DFT results

With DFT (r2SCAN), we obtain for EuMg₂FeH₈ (P3̄m1, No. 164) a formation energy of -0.43 eV per atom.
Calculations on Ba₃Ca₃InBi₂ (P6̄2m, No. 189) with DFT (r2SCAN) yield a formation energy of -0.86 eV per atom.